First-principles data

V_S–2F complex near the a-HfO2/monolayer MoS2 interface, 1.5 Å into the monolayer MoS2 from interface 1 by r2SCAN+rVV10 (remark: one site in one model; one charge is only metastable; the defect moves or rebonds away from this site; includes a wider rearrangement of the stack; involves a charge at which the stack's own anions bond to each other; the same calculation in HSE06 missed its lab check) => thermodynamic charge transition level ε(+2/0) relative to the valence band maximum of monolayer MoS2 -0.16 eV
Mo_Si substitutional defect near the interface of amorphous SiO2 on 1L MoS2, 6.9 Å into the amorphous SiO2 from interface 2, at a site bonded to 4 O by HSE06+D3(BJ) (remark: one site in one model; one charge is only metastable; includes a wider rearrangement of the stack; this method missed its lab check) => thermodynamic charge transition level ε(0/-1) relative to the valence band maximum of monolayer MoS2 3.51 eV, depth of the (0/-1) trap level below the conduction band edge of monolayer MoS2 -1.39 eV, thermodynamic transition level ε(0/-1) relative to the valence band maximum of amorphous SiO2 6.25 eV, E_CBM(a-SiO2) − ε(0/-1) 1.22 eV
O vacancy with 2 N in place of 2 O beside it near the interface of amorphous Al2O3 on monolayer MoS2, 1.5 Å into the amorphous Al2O3 from interface 1 by TASK (remark: one site in one model; a metastable level in HSE06; includes a wider rearrangement of the stack; the same calculation in HSE06 missed its lab check) => thermodynamic charge transition level ε(+2/+1) relative to the valence band maximum of monolayer MoS2 0.24 eV